Computed values

1. InGaO<sub>3</sub> (No. 8), -1% uniaxial strain along [010]: HSEsol (remark: doubtful: it includes the strain energy of another functional's geometry) elastic strain energy -0.859 meV atom⁻¹
2. LaLuO<sub>3</sub> (No. 167): HSE06+D3(BJ)-ATM theoretical band gap 5.8 eV [experiment: LaLuO3 (perovskite, Pnma): optical gap = 5.6 eV]
3. HfNb<sub>2</sub>CN<sub>2</sub> (No. 44), +1.2% uniaxial strain along [010]: PBE density of electronic states g(E) within roughly 0.2 eV on either side of the Fermi level 0.322 states/eV per atom
4. Ge<sub>2</sub>TiSbTe<sub>5</sub> (No. 156), -1% uniaxial strain along [11-20]: rev-vdW-DF2 avg. transverse strain ε<sub>T</sub> 0.314 %